Computed values

Compound & Case & Functional & Remark & Bond dissociation energy at 0 K [eV] \\
\hline
gas-phase dissociation CuCp(NH3) → CuCp + NH3 & - & PBE0-D3(BJ)//ωB97X-D3(BJ) & not checked against measurements & 1.47 \\
Si atom loss from gaseous HNSi to form NH & parent molecule: iminosilylene & r²SCAN-D4//ωB97X-D3(BJ) & not checked against measurements & 6.31 \\
gas-phase dissociation PH2(OtBu) → PH(OtBu) + H & - & ωB97M-V//ωB97X-D3(BJ) & not checked against measurements & 3.25 \\
the gas-phase dissociation SiCpCl → SiCl + Cp & - & PBE0-D3(BJ)//ωB97X-D3(BJ) & not checked against measurements & 3.19 \\
the gas-phase dissociation Mn(MeCp)(CO) → Mn(CO) + MeCp & - & PBE0-D3(BJ)//ωB97X-D3(BJ) & not checked against measurements; a ligand is only loosely held, with no true bond & 3.27 \\
SnH(OH)3 → Sn(OH)3 + H (gas phase) & - & PBE0-D3(BJ)//ωB97X-D3(BJ) & not checked against measurements & 2.89 \\
unimolecular gas-phase decomposition of Ti(SH) to Ti + SH & - & B2GP-PLYP-D3(BJ)//ωB97X-D3(BJ) & not checked against measurements; a ground state's spin is unsure & 3.04 \\
gas-phase dissociation 1-C4H8 → allyl + CH3 & parent molecule: 1-butene, allyl: allyl radical & r²SCAN-D4//ωB97X-D3(BJ) & not checked against measurements & 2.73 \\
loss of CHF$_{2}$ from C$_{2}$HF$_{5}$ to give CF$_{3}$ in the gas phase & parent molecule: pentafluoroethane & PBE0-D3(BJ)//ωB97X-D3(BJ) & not checked against measurements & 3.85 \\
the gas-phase dissociation TaO2(OH) → TaO(OH) + O & - & ωB97M-V//ωB97X-D3(BJ) & not checked against measurements; spin-contaminated & 6.54 \\
the gas-phase dissociation NHMe → CH2=NH + H & parent molecule: methylaminyl radical & CCSD(T)//ωB97X-D3(BJ) & not checked against measurements & 1.27 \\
F atom loss from gaseous IrF$_{2}$Cl to form IrFCl & - & PBE0-D3(BJ)//ωB97X-D3(BJ) & not checked against measurements & 3.33 \\
gas-phase dissociation SiF3(OPh) → SiF3 + OPh & - & r²SCAN-D4//ωB97X-D3(BJ) & not checked against measurements & 4.27 \\
the gas-phase dissociation NiF(dmamp) → Ni(dmamp) + F & dmamp: 1-dimethylamino-2-methyl-2-propoxo & r²SCAN-D4//ωB97X-D3(BJ) & not checked against measurements & 5.52 \\
loss of NCO from AlCl(NCO) to give AlCl in the gas phase & - & PBE0-D3(BJ)//ωB97X-D3(BJ) & not checked against measurements & 3.25 \\
gas-phase dissociation ZnEt → Zn + C2H5 & - & r²SCAN-D4//ωB97X-D3(BJ) & not checked against measurements & 0.48 \\